DFT results

| Formula | Symmetry | Case | Functional | Result |
|---|---|---|---|---|
| Ti₅GaSb₂ | I4/mcm, no. 140 | neutral missing antimony atom (V_{Sb}), 32-atom cell | r2SCAN | density of states within about 0.4 eV of the Fermi level 0.882 states/eV per atom |
| Hf2S | P63/mmc | Re substituting for Hf, 1 in 16 | r2SCAN | density of states within about 0.4 eV of the Fermi level 0.304 states/eV per atom |
| Cr3Si-type Mo₃Pt | - | - | r2SCAN | density of states within about 0.4 eV of the Fermi level 0.926 states/eV per atom |
| Zr₄AlN₂ | Cmcm, no. 63 | chlorine substituting for nitrogen (Cl_{N}), 1 in 8 | BEEF-vdW | density of states within about 0.4 eV of the Fermi level 0.465 states/eV per atom |
| Zr₄PtGa₃ | Pmm2, no. 25 | - | HSE06 | density of states within about 0.4 eV of the Fermi level 0.492 states/eV per atom |
| Ni3Ag3Al2 | Pmm2 | - | HSE06 | density of states within about 0.4 eV of the Fermi level 0.352 states/eV per atom |
| Au₄InSi | P1̄, no. 2 | - | TASK | density of states within about 0.4 eV of the Fermi level 0.267 states/eV per atom |
| Mn₅Si₃ | P6₃/mcm, no. 193 | - | PBEsol | density of states within about 0.4 eV of the Fermi level 1.165 states/eV per atom |
| W₃Mo₅N₄ | Pmm2, no. 25 | neutral missing molybdenum atom (V_{Mo}) (site 2 of 5), 24-atom cell | r2SCAN | density of states within about 0.4 eV of the Fermi level 0.521 states/eV per atom |
| Ca₅AuSi₂ | Fmmm, no. 69 | hafnium substituting for calcium (Hf_{Ca}) (site 2 of 3), 1 in 20 | MS-B86bl | density of states within about 0.4 eV of the Fermi level 0.533 states/eV per atom |
| IrAl3 | P63/mmc | - | MS-B86bl | density of states within about 0.4 eV of the Fermi level 0.226 states/eV per atom |
| SrRu₂SiP | I4mm, no. 107 | manganese substituting for ruthenium (Mn_{Ru}), 1 in 10 | vdW-DF2 | density of states within about 0.4 eV of the Fermi level 0.496 states/eV per atom; spin polarisation near the Fermi level -7.56 %; net spin moment of the cell 1.079 μB; largest spin moment on one atom 1.091 μB |
| SrRu₂GeP | I4mm, no. 107 | cobalt substituting for ruthenium (Co_{Ru}), 1 in 10 | HSE06 | density of states within about 0.4 eV of the Fermi level 0.294 states/eV per atom |
| Pd₄CuSn | C2/m, no. 12 | - | optB88-vdW | density of states within about 0.4 eV of the Fermi level 0.457 states/eV per atom |
| MgPd₂Au₅ | Pbam, no. 55 | neutral magnesium antisite on the palladium site (Mg_{Pd}), 32-atom cell | TASK | density of states within about 0.4 eV of the Fermi level 0.245 states/eV per atom |
| Nb2WSi6 | C222 | - | HSE06 | density of states within about 0.4 eV of the Fermi level 0.219 states/eV per atom; shear modulus (Hill average) 168.5 GPa; Young's modulus (Hill average) 398.3 GPa; Poisson's ratio (Hill average) 0.182 |